formula  space group  system  method  result  measured
ordered CdS0.5Se0.5  P3m1, No. 156  uniaxial strain ε = +1% along [0001]  DFT-PBE  mean atomic volume 28.0 Å³ per atom  -
Li4BaSe2I2  P4/mmm, No. 123  -  DFT-PBEsol  one-third of the trace of the high-frequency dielectric tensor 4.125; isotropically averaged refractive index n(λ → ∞) 2.031  -
2H-carborundum  -  -  DFT-r2SCAN  calculated min. direct gap 4.487 eV  SiC (cubic, F-43m): smallest direct gap = 6.0 eV (300 K)
ordered Sn0.5Ge0.5Se  -  nanosheet  rev-vdW-DF2  ionization potential (IP) 4.95 eV  -
Cr2Tl  I4/mmm, No. 139  uniaxial strain ε = +1.5% along [001]  DFT-PBEsol  mean atomic volume 14.7 Å³ per atom  -
Zn5C2Te  P-62m, No. 189  -  MACE-MPA-0+D3(BJ) (machine-learned potential)  Voigt–Reuss–Hill shear modulus 20.10 GPa; E_VRH 54.33 GPa; C11 81.14 GPa; C12 46.39 GPa; C13 25.51 GPa; C33 220.9 GPa  -
CdBr2  -  sheet, on the lattice of CdCl2  HSE06@PBE  calculated energy band gap 4.42 eV  -
GeSnS2Se2  -  nanosheet, uniaxial strain ε_xx = +1.2%, x ∥ shortest lattice vector  GLLB-SC  conduction-band effective mass 0.36 m₀  -